Calculated properties

| formula | symmetry | theory | bulk modulus B [GPa] |
|---|---|---|---|
| Ba5Sc6O14 | Cmc21 | r²SCAN | 63 |
| rhombohedral In2Ti10N9 | R-3m, No. 166 | r²SCAN | 217 |
| triclinic SbAs7O20 | P1, No. 1 | r²SCAN+rVV10 | 92 |
| trigonal Zr13Hg6N8 | P-3m1, No. 164 | PBEsol | 156 |